Calculated properties

1. ZrSOI2 in P-1: PBE0 (remark: doubtful: it includes the strain energy of another functional's geometry) energy of mixing ΔE_mix (reference states: ZrS2I2 and ZrO2I2, both in space group P-1) -72.62 meV atom⁻¹